| Formula | Space group | Functional | Remark | ΔH_f [eV per atom] |
|---|---|---|---|---|
| Ru2PtNi2Al5 | P4/mmm, No. 123 | r2SCAN+rVV10 | doubtful: it includes the strain energy of another functional's geometry | -0.8 |